{"compound": "orthorhombic CsPbInSe₃", "space_group": "Cmcm, No. 63", "method": "r2SCAN+rVV10", "mean Bader basin volume (Cs) [Å³]": 39.6, "mean Bader basin volume (Pb) [Å³]": 25.3, "mean Bader basin volume (In) [Å³]": 20.3, "mean Bader basin volume (Se) [Å³]": 39.5}
{"compound": "orthorhombic AcRu₂B₂", "space_group": "Fddd, No. 70", "method": "r2SCAN", "states at the Fermi level [per eV per atom]": 0.42}
{"compound": "Li4ScCrO6", "space_group": "C2", "method": "r2SCAN+U", "formation energy [eV per atom]": -2.47}
{"compound": "monoclinic C₂H₉N₄O₄P", "space_group": "Cc, No. 9", "method": "r2SCAN+rVV10", "electrons per atom (filled shells, C 2p)": 1.8, "band centre from the valence band top (filled shells, C 2p) [eV]": -6.01, "electrons per atom (filled shells, H 1s)": 0.5, "band centre from the valence band top (filled shells, H 1s) [eV]": -6.81, "electrons per atom (filled shells, P 3p)": 1.5, "band centre from the valence band top (filled shells, P 3p) [eV]": -5.17}
{"compound": "RhAsSe", "space_group": "Pca21", "method": "r2SCAN", "energy above hull [meV/atom]": 0.0, "cohesive energy [eV/atom]": 4.29, "density [g/cm³]": 8.01, "measured": "RhAsSe (pyrite-type derivative): density 8.16 g/cm³ (298 K, X-ray density)"}
{"compound": "TaNi2Ir", "space_group": "P4/mmm", "method": "r2SCAN", "mean Bader basin volume (Ta) [Å³]": 12.0, "mean Bader basin volume (Ni) [Å³]": 11.3, "mean Bader basin volume (Ir) [Å³]": 17.7}
{"compound": "Sc4Pt2Zn5", "space_group": "P2/m", "method": "r2SCAN", "unscreened plasma energy of free electrons [eV]": 3.71, "least unscreened plasma energy over polarisations [eV]": 3.31, "lowest plasmon [eV]": 12.58, "plasmonic quality −ε1/ε2 at 633 nm": 0.70, "sunlight absorbed by an opaque piece [%]": 35, "daylight through a 10 nm film [%]": 36}
{"compound": "tetragonal V₂Ni", "space_group": "P4₂/mnm, No. 136", "method": "r2SCAN", "states at the Fermi level [per eV per atom]": 1.03}
{"compound": "triclinic C₁₇H₁₄CuN₃S", "space_group": "P-1, No. 2", "method": "r2SCAN+rVV10", "elastic constant (C11) [GPa]": 43.1, "elastic constant (C12) [GPa]": 10.5, "elastic constant (C13) [GPa]": 15.2, "elastic constant (C22) [GPa]": 19.2, "elastic constant (C23) [GPa]": 10.0, "elastic constant (C33) [GPa]": 17.1}
{"compound": "tetragonal TiPd₁₄In", "space_group": "P4/mmm, No. 123", "method": "r2SCAN", "absorption of a small sphere in water (400 to 700 nm) [μm²/μm³]": 14, "absorption of a small sphere in water (700 to 1350 nm) [μm²/μm³]": 3.3}
{"compound": "hexagonal Ca₆PdBi₂", "space_group": "P-62m, No. 189", "method": "r2SCAN+rVV10", "quadrupole coupling size (Bi) [MHz]": 23.8, "highest NQR line (Bi) [MHz]": 3.97}
{"compound": "tetragonal RuSn₂", "space_group": "I4/mcm, No. 140", "method": "r2SCAN", "states at the Fermi level [per eV per atom]": 0.57}